| Crystal | Space group | Case | Method | Remark | Result |
|---|---|---|---|---|---|
| tetragonal BaNb7O9 | P4/mmm | Cd substituting for Nb (site 1 of 3), 1 out of 14 | OFR2 | doubtful | average DOS within approximately ±0.4 eV of the Fermi level 0.248 states/eV per atom |
| CsAgSnCl6 | P312 | - | r²SCAN | doubtful | hole effective mass mh* harmonically averaged over directions 5.980 mₑ |
| trigonal RbTlZn2Sb2 | P-3m1 | (11-20) surface, 4.5 Å thick layer | LDA | - | electron affinity χ 3.01 eV |
| Pb5SSe2Te2 | Imm2 | (010) surface, 9.3 Å film | r²SCAN | - | mean nearest-neighbour distance 2.966 angstrom; distance between the top and bottom atomic planes of the slab 6.505 angstrom; smallest interatomic separation 2.832 angstrom |
| Li2SrCaMg2Si2N6 | C2 | - | PBEsol | - | E_form -1.12 eV per atom |
| NbCu2 | - | (110)-cut slab, ~10 Å slab cut parallel to {100} of the cubic parent structure, with Ag occupying the outermost Cu sites | mBEEF | - | work function φ 4.61 eV |
| cubic Sb4SiS8 | F-43m | - | HSE06 | - | mass per unit volume 3.828 g/cm^3; mean nearest-neighbour distance 2.407 angstrom; lattice parameter a 11.02 angstrom; nearest-neighbor distance averaged over S atoms 2.355 angstrom |
| monoclinic LiAgCu16 | C2/m | - | WC | doubtful: it includes the strain energy of another functional's geometry | E_form 0.02 eV per atom |
| Ti3Co2Cu | - | (110)-cut slab, about 8 Å thick, with rhodium in place of the outermost cobalt | PBEsol | - | average DOS within approximately ±0.2 eV of the Fermi level 1.046 states/eV per atom; spin polarisation near the Fermi level 9.58 % |
| orthorhombic copper(I) dicyanamide | Cmcm | Sc substituting for Cu, 1 out of 6 | r2SCAN+D3(BJ) | doubtful: the k-points may have missed a band edge, or a crossing of bands | calculated ε(lowest unoccupied) − ε(highest occupied) 0.020 eV |
| hexagonal Pt9Cu3B5 | P-62m | - | PBEsol | - | average DOS within approximately ±0.4 eV of the Fermi level 0.281 states/eV per atom |
| tetragonal TiTa | P4/nmm | (100) surface, 14.7 Å thick layer | r2SCAN+SOC | - | average DOS within approximately ±0.2 eV of the Fermi level 1.503 states/eV per atom |